formula & case & method & remark & result \\
\hline
oxygen vacancy (V_O) close to the interface between amorphous Al$_2$O$_3$ and amorphous InGa$_3$Zn$_2$O$_8$ & 0.7 Å into the amorphous Al2O3 from interface 1, total charge 0, reaction: the O vacancy + H2 → 2 H on its cations & RPBE & one path at one site in one model; the reactants have a lower arrangement; not checked against measurements & forward activation energy 0.34 eV; ΔE$_{rxn}$ -1.59 eV \\
defect-free O site near the all-amorphous interface of Al$_2$O$_3$ on InGaZnO$_4$ & 6.6 Å into the amorphous InGaZnO4 from interface 2, total charge +1, reaction: O-H → H on another O, sought towards the channel's middle & r²SCAN & one path at one site in one model; may include a change elsewhere in the stack; not checked against measurements & forward activation energy 1.24 eV \\
a regular Si-O bond near the interface of amorphous SiO2 on amorphous InGaZnO4 (model 2) & 0.8 Å into the amorphous SiO2 from interface 2, total charge 0, reaction: Si-O + H2 → Si-H + H-O & HSE06 & one path at one site in one model; an end point may not be fully relaxed; more than one step, with one saddle converged; the path dips below its start; not checked against measurements & forward activation energy 1.53 eV \\
an O vacancy near the interface of amorphous La2O3 on amorphous SiO2 & 3.1 Å into the amorphous La2O3 from interface 1, total charge +1, reaction: H in the O vacancy → the vacancy + H on a nearby anion & HSE06 & one path at one site in one model; a lower spin state wasn't relaxed; not checked against measurements & forward activation energy 2.78 eV; barrier height for the reverse reaction 0.19 eV; ΔE$_{rxn}$ 2.59 eV \\
O vacancy near the interface in HfO$_2$/SiO$_2$/Si(110) & 0.3 Å into the amorphous SiO2 from interface 1, the upper (110) face of Si against SiO2, total charge 0, reaction: Si-Si + H2 → Si-H + H-Si & HISS & one path at one site in one model; not checked against measurements & forward activation energy 1.15 eV; barrier height for the reverse reaction 2.60 eV; ΔE$_{rxn}$ -1.45 eV \\
O dangling bond (backed by one Ge) near the interface of GeO2 on Ge(001) & 5.0 Å into the amorphous GeO2 from interface 2, total charge 0, reaction: O-H + H′2 → O-H′ + HH′ & RPBE & one path at one site in one model; not checked against measurements & forward activation energy 2.74 eV; barrier height for the reverse reaction 2.74 eV; ΔE$_{rxn}$ 0.00 eV \\
a regular O atom near the interface of amorphous Al2O3 on amorphous In3GaZn2O8 & 1.4 Å into the amorphous In3GaZn2O8 from interface 2, total charge +1, reaction: O-H → H on another O, sought towards the channel's middle & r²SCAN & one path at one site in one model; not checked against measurements & forward activation energy 0.29 eV; barrier height for the reverse reaction 0.85 eV; ΔE$_{rxn}$ -0.56 eV \\
O-vacancy defect near the interface between Si$_4$O$_5$N$_2$ and Si(001) & 0.3 Å into the amorphous Si4O5N2 from interface 1, total charge 0, reaction: Si-Si + H2 → Si-H + H-Si & HSE06 & one path at one site in one model; not checked against measurements & forward activation energy 1.44 eV; barrier height for the reverse reaction 2.29 eV; ΔE$_{rxn}$ -0.86 eV \\